Formula, System, Theory, Remark, Result
Si solute at the Σ9 (221)[1-10] STGB in fcc Cu, "substitutional (Cu replaced), solute loading 2.61 atoms per nm²", LAK + Landauer transport, the same calculation in r2SCAN missed its lab check on pure metals' clean boundaries; may not be converged, solute contribution to the specific grain boundary resistance 0.053 fΩ m²; resistance-area product 0.308 fΩ m²; R̄ 25.9 %; Landauer conductance per unit cross-sectional area 0.8424 ×10¹⁵ S/m²
interstitial N at the Σ9 (221)[1-10] symmetric tilt grain boundary in CsCl-type NiAl, 4.06 solute atoms per nm², PBEsol + Landauer transport, the same calculation in r2SCAN missed its lab check on pure metals' clean boundaries; a lower structure may exist; may not be converged, solute contribution to the specific grain boundary resistance 0.48 fΩ m²; resistance-area product 1.54 fΩ m²; R̄ 62.1 %; Landauer conductance per unit cross-sectional area 0.4032 ×10¹⁵ S/m²
interstitially dissolved sulfur at the asymmetric 70° boundary between (10 -6 -4 1) and (8 -6 -2 -9) facing planes in hcp ruthenium, "site 1 of 76, sorted from most to least stable with an ML potential, 0.99 solute atoms nm⁻²", PBEsol + Landauer transport, the same calculation in r2SCAN missed its lab check on pure metals' clean boundaries, solute contribution to the specific grain boundary resistance 0.032 fΩ m²; resistance-area product 0.795 fΩ m²; mean electron reflectance with the (10 -6 -4 1) grain as the incident side 52.6 %; mean electron reflectance with the (8 -6 -2 -9) grain as the incident side 58.4 %; Landauer conductance per unit cross-sectional area 0.6985 ×10¹⁵ S/m²
interstitial H at the (101)[010] symmetric tilt grain boundary in θ-CuAl2, 1.08 solute atoms per nm², LAK + Landauer transport, the same calculation in r2SCAN missed its lab check on pure metals' clean boundaries; a lower structure of the clean boundary exists, solute contribution to the specific grain boundary resistance 0.060 fΩ m²; resistance-area product 0.738 fΩ m²; R̄ 41.4 %; Landauer conductance per unit cross-sectional area 0.5611 ×10¹⁵ S/m²
B at the Σ11 (113)[1-10] symmetric tilt grain boundary in fcc Ir, "interstitial solute, 1.17×10¹⁴ atoms/cm²", PBEsol + spin-orbit coupling + Landauer transport, the same calculation in r2SCAN missed its lab check on pure metals' clean boundaries; may not be converged, solute contribution to the specific grain boundary resistance 0.002 fΩ m²; resistance-area product 0.331 fΩ m²; R̄ 39.1 %; Landauer conductance per unit cross-sectional area 1.182 ×10¹⁵ S/m²
H-decorated Σ5 (310)[001] symmetric tilt grain boundary in bcc Mo, "interstitial solute, 6.37×10¹⁴ atoms/cm²", LAK + Landauer transport, the same calculation in r2SCAN missed its lab check on pure metals' clean boundaries, solute contribution to the specific grain boundary resistance 0.145 fΩ m²; resistance-area product 0.848 fΩ m²; R̄ 50.1 %; Landauer conductance per unit cross-sectional area 0.5910 ×10¹⁵ S/m²
Ti in fcc Rh (at the Σ3 (111)[1-10] coherent twin STGB), "substitutional (Rh replaced), solute loading 1.33 atoms per nm²", PBEsol + Landauer transport, the same calculation in r2SCAN missed its lab check on pure metals' clean boundaries; may not be converged, solute contribution to the specific grain boundary resistance 0.0703 fΩ m²; resistance-area product 0.148 fΩ m²; R̄ 24.6 %; Landauer conductance per unit cross-sectional area 1.659 ×10¹⁵ S/m²
"C_i in bcc W at the asymmetric Σ75 GB (3 -4 0)/(2 -11 10), 52.2°", "site 17 of 135, sorted from most to least stable with an ML potential, 0.66 solute atoms nm⁻²", LAK + Landauer transport, the same calculation in r2SCAN missed its lab check on pure metals' clean boundaries, solute contribution to the specific grain boundary resistance -0.038 fΩ m²; resistance-area product 1.97 fΩ m²; mean electron reflectance with the (3 -4 0) grain as the incident side 58.3 %; mean electron reflectance with the (2 -11 10) grain as the incident side 58.1 %; Landauer conductance per unit cross-sectional area 0.2960 ×10¹⁵ S/m²
Ni-on-Mo substitutional defect at a C11b MoSi2 (112)/[1-10] symmetric tilt boundary, boundary loaded with 4.89 solute atoms per nm², r2SCAN + Landauer transport, "this method missed its lab check on pure metals' clean boundaries; the solute changed the boundary's structure; may not be converged; sensitive to the cell, as the crystal has few channels", solute contribution to the specific grain boundary resistance 31.8 fΩ m²; resistance-area product 46.7 fΩ m²; R̄ 85.9 %; Landauer conductance per unit cross-sectional area 0.01840 ×10¹⁵ S/m²
Cl substituting for Al at the Σ11 (113)[1-10] symmetric tilt grain boundary in L12 Al3Sc, boundary loaded with 0.9 solute atoms per nm², LAK + Landauer transport, the same calculation in r2SCAN missed its lab check on pure metals' clean boundaries; may not be converged, solute contribution to the specific grain boundary resistance 0.070 fΩ m²; resistance-area product 1.85 fΩ m²; R̄ 51.3 %; Landauer conductance per unit cross-sectional area 0.2781 ×10¹⁵ S/m²
Mo replacing Si at the (011) twin boundary of C54-type TiSi2, "3.53 solute atoms per nm², with a the shortest axis and c the longest", LAK + Landauer transport, the same calculation in r2SCAN missed its lab check on pure metals' clean boundaries; may not be converged, solute contribution to the specific grain boundary resistance 0.845 fΩ m²; resistance-area product 1.66 fΩ m²; R̄ 50.5 %; Landauer conductance per unit cross-sectional area 0.3044 ×10¹⁵ S/m²
Σ9 (221) symmetric tilt grain boundary about the [1-10] axis in CsCl-type RuAl with Cl in place of Ru, boundary loaded with 3.75 solute atoms per nm², r2SCAN + Landauer transport, this method missed its lab check on pure metals' clean boundaries; the solute changed the boundary's structure; may not be converged, solute contribution to the specific grain boundary resistance 1.02 fΩ m²; resistance-area product 1.87 fΩ m²; R̄ 72.0 %; Landauer conductance per unit cross-sectional area 0.3849 ×10¹⁵ S/m²